Simulation summary

Task: estimate the r²SCAN result for Sc7Pt2Se2 (space group Imm2, #44).
Answer: log moment slope with log volume 5.86 and hydrostatic bulk modulus 88.7 GPa

Task: estimate the r²SCAN result for Ti2CrIr2PdAl2 (space group P-4m2).
Answer: log moment slope with log volume 3.09 and hydrostatic bulk modulus 195 GPa

Task: estimate the r²SCAN result for Nb5V2 (space group I4/mmm).
Answer: log moment slope with log volume 4.62 and hydrostatic bulk modulus 146 GPa

In the lab, Co (P63/mmc) shows a bulk modulus of 191.4 GPa (300 K).
Q: What does r²SCAN give for ε-Co (space group P4132, #213)?
A: The log moment slope with log volume is 0.49 and the hydrostatic bulk modulus is 215 GPa.

Task: estimate the r²SCAN result for MgRh5 (space group Cm, #8).
Answer: log moment slope with log volume 14.9 and hydrostatic bulk modulus 217 GPa

Q: What does r²SCAN give for Sn4(PO4)3 (space group R3c, #161)?
A: The log moment slope with log volume is 0.05 and the hydrostatic bulk modulus is 12.3 GPa.

Task: estimate the r²SCAN result for BaFeNiAs2 (space group I-4m2, #119).
Answer: log moment slope with log volume 0.51 and hydrostatic bulk modulus 66.2 GPa

Task: estimate the r²SCAN+U result for Sr2NiTeO6 (space group Fm-3m, #225).
Answer: log moment slope with log volume 0.03 and hydrostatic bulk modulus 146 GPa